Within DFT-r2SCAN, Sb2 Sr1 (space group P2_1/m) is found to have a width of the hyperbolic range of photon energy of 0.00 eV, a chroma C* of 4, a lightness L* of 74, a redness a* of 0.00, a yellowness b* of -4 and a share of sunlight that a flat surface absorbs of 53 %.